First-principles data

When a neutral oxygen vacancy (V_O) (next to 2 Fe) in tetragonal Ba2FeTaO6 (P4/mmm) (supercell size: 30 atoms) is calculated with r²SCAN (remark: not the ground state), the mean radial displacement of the defect's first coordination shell (positive outward) is 0.105 Å and the largest displacement magnitude among host-lattice atoms is 0.150 Å.

When a substitutional molybdenum impurity at the zirconium site (Mo_Zr) (8-fold site) in hexagonal Zr5Pt3 (P63/mcm) (1 out of 20) is calculated with GGA-PBEsol, the density of states within about 0.4 eV of the Fermi energy is 1.016 states/eV per atom.

When orthorhombic NdTe3 (Cmcm) is calculated with LDA+U+SOC, the magnetic moment per atom is 0.7 μB/atom.

When Mo substituting for Nb (16-fold site) in Nb (P63/mmc) (1 in 36) is calculated with optB88-vdW, the density of states within about 0.4 eV of the Fermi energy is 0.880 states/eV per atom.

We ran N12 on a substitutional boron impurity at the nitrogen site (B_N) in orthorhombic Hf2ZrN (Cmmm) (1 out of 9) and found that its density of states within about 0.4 eV of the Fermi energy is 0.608 states/eV per atom.

When the (001) surface of KAgF3 (Pnma) (12.0 Å film) is calculated with HSE06 (remark: doubtful: the cells may differ in a second way, such as a distortion that only some of them made, so their differences needn't come from the stated change), the work function Φ is 6.5 eV.

When a neutral Si-on-Ge antisite (site 3 of 7) in Ge7Si5 (Pm) (24-atom cell) is calculated with HSE06, the calculated largest E_g near the Fermi energy is 1.033 eV and the calculated E_gap (HOMO-LUMO) is 1.033 eV.

We ran LDA on tetragonal HfZrAg (P4/mmm) and found that its density of states within about 0.2 eV of the Fermi energy is 0.537 states/eV per atom.

When a neutral strontium vacancy (V_Sr) (8-fold site) in rhombohedral Sr4HfO6 (R-3c) (supercell size: 44 atoms) is calculated with v2-sregTM, the M_tot per cell is 1.999 μB and the max. atomic spin moment m_s is 0.368 μB.

When tetragonal IrNiO4 (I41md) is calculated with r2SCAN-L, the density of states within about 0.4 eV of the Fermi energy is 0.504 states/eV per atom, the DOS spin polarization near E_F is 17.10 % and the max. atomic spin moment m_s is 0.928 μB.

When Hg substituting for Cu in CuInTe2 (I-42d) (1 in 10) is calculated with r²SCAN (remark: doubtful), the energy of substitution is 0.8 eV.

When a substitutional cobalt impurity at the germanium site (Co_Ge) in monoclinic Y2GeO5 (C2/c) (1 out of 4) is calculated with GW (G0W0@r2SCAN), the calculated E_gap (HOMO-LUMO) is 3.654 eV.

When the (11-20) surface of InSnSb (R3m) (6.3 Å film) is calculated with LDA (remark: doubtful: it includes the strain energy of another functional's geometry), the surface energy γ is 0.4 J/m².

When the (110) surface of CeCu2In (Fm-3m) (4.7 Å film) is calculated with r²SCAN (remark: doubtful: it includes the strain energy of another functional's geometry), the surface energy γ is 1.2 J/m².

We ran HISS on the tetragonal Nb3Ru4Al (110) surface (P4/mmm) (t_film = 8.7 Å) (remark: doubtful: it includes the strain energy of another functional's geometry) and found that its surface energy γ is 2.5 J/m².

We ran r²SCAN on neutral hafnium on the scandium site (Hf_Sc) in tetragonal ScHf2Pt2 (P4/mbm) (supercell size: 30 atoms) and found that its density of states within about 0.4 eV of the Fermi energy is 0.858 states/eV per atom.

When a neutral Hg vacancy (site 2 of 2) in HgZn3S4 (R3m) (48-atom cell) is calculated with GGA-PBEsol, the calculated largest E_g near the Fermi energy is 0.859 eV and the calculated E_gap (HOMO-LUMO) is 0.000 eV.

When a substitutional gold impurity at the cobalt site (Au_Co) (next to 2 Co, 4 Fe and 6 Pd) in tetragonal Fe2Co3Pd3 (P-4m2) (1 out of 12) is calculated with GGA-PBEsol, the density of states within about 0.4 eV of the Fermi energy is 0.828 states/eV per atom, the DOS spin polarization near E_F is -57.91 %, the M_tot per cell is 45.89 μB and the max. atomic spin moment m_s is 3.080 μB.

When a substitutional lithium impurity at the germanium site (Li_Ge) in tetragonal GeSe2 (I-42d) (1 out of 10) is calculated with r²SCAN, the lattice parameter a is 5.745 Å, the unit cell dimension c is 9.946 Å, the average bond length at the dopant site (4 nearest neighbors) is 2.557 Å and the atomic volume change ΔΩ/Ω_0 is -2.995 %.

When a substitutional hafnium impurity at the scandium site (Hf_Sc) (site 1 of 2) in orthorhombic YSc2N3 (Pmmn) (1 out of 8) is calculated with HSE06 (remark: doubtful: it includes the strain energy of another functional's geometry), the energy of substitution is -0.4 eV.

We ran PET-OMat-S (machine-learned potential) on a substitutional vanadium impurity at the chromium site in C11b Cr2Al (1 out of 18) and found that its energy of substitution is -0.1 eV.

We ran SevenNet-0 (machine-learned potential) on rhombohedral Co2Pt2Ni3 (R-3m) and found that its Voigt–Reuss–Hill shear modulus is 56.04 GPa, its VRH-averaged elastic modulus E is 155.8 GPa, its elastic stiffness constant C11 is 361.2 GPa, its elastic stiffness constant C12 is 209.9 GPa, its elastic stiffness constant C13 is 154.1 GPa and its elastic stiffness constant C33 is 367.0 GPa.

When a thin film exposing the (001) face of CrP4 (thickness: approx. 11 Å) is calculated with GGA-PBEsol, the magnetic moment per atom is 0.1 μB/atom.

We ran r²SCAN on orthorhombic AlIn3O6 (Imm2) (remark: doubtful: the cell and its end members may not have kept one structure) and found that its ΔH_mix relative to Al2O3 (P63/mmc) and In2O3 (P63/mmc) is 161.3 meV/atom.

When Ta5Mo4 (I4/mmm) is calculated with GGA-PBEsol (remark: without LO-TO splitting), the ω_max(Γ) is 243 cm-1.

We ran MS1 on a thin film exposing the (100) face of CrRh3 (thickness: approx. 8 Å) and found that its magnetic moment per atom is 0.6 μB/atom.

We ran HSE06 on cubic V15Ru (Pm-3m) and found that its density of states within about 0.4 eV of the Fermi energy is 1.165 states/eV per atom.

When monoclinic ScAlGe (C2/m) is calculated with r²SCAN, the volume is 18 Å³ per atom.

When rhombohedral BaPt2CuGa4 (R-3m) is calculated with r²SCAN, the lattice parameter a is 4.295 Å and the unit cell dimension c is 28.92 Å.

We ran r²SCAN on In substituting for Sn (site 2 of 3) in CaPd6Sn6 (C2/m) (1 in 12) and found that its energy of substitution is -0.3 eV.

When the (001) surface of SrCoGe2O6 (C2/c) (10.5 Å film) is calculated with HSE12, the magnetic moment per atom is 0.3 μB/atom.

We ran GGA-PBEsol on a substitutional cobalt impurity at the platinum site (Co_Pt) (next to 5 Al and 7 Pt) in orthorhombic Pt5Al3 (Pbam) (1 out of 20) and found that its density of states within about 0.4 eV of the Fermi energy is 0.297 states/eV per atom.